DFT-r2SCAN gives a free-standing (001) slab, 1.17 nm thick, of moly disilicide (I4/mmm, no. 139) (9 atomic layers, both faces Si-terminated and cut 1.29 Å above the next Mo layer, with 9.7 N atoms/nm² adsorbed in an ordered layer on the top face) a height of N above the film's highest atom of 0.57 Å and a shortest distance from adsorbed N to Si of 1.70 Å.